Computed values

Within PET-OMat-S (machine-learned potential), monoclinic In6Ga4AsP5Sb4 (space group C2, #5) is found to have a formation energy of -0.17 eV per atom. monoclinic YLuSb2O8 (space group C2, #5) was studied in PBEsol, where its cell volume per atom equals 12.1 Å3/atom. Zn2Ga2N2SO (space group Pm) was studied in HSEsol, where its direction-averaged hole mass mh (harmonic mean) equals 0.482 m0. Within BEEF-vdW, a germanium substitutional on arsenic (Ge_As) (site 2 of 2) in hexagonal Cs2Mo3As3 (space group P-6m2, #187) (substituted fraction x = 1/12) is found to have a DOS near EF (about ±0.4 eV) of 0.572 states/eV per atom. Within PBEsol, tetragonal Zr2Ge (space group I4/mcm, #140) is found to have a cell volume per atom of 19.4 Å3/atom. Within PBEsol, CuAg3Nb4O12 (space group P1) (remark: doubtful) is found to have a direction-averaged hole mass mh (harmonic mean) of 3.829 m0. orthorhombic Rb2CuCl2Br2(001) (space group Cmce, #64) (10.7 Å thick) was studied in LDA, where its largest single-site spin moment (m_max) equals 0.442 Bohr magnetons. Within rVV10, a sheet of MnTe2 (space group P-3m1) (1 layer) is found to have a calculated bandgap of 0.00 eV.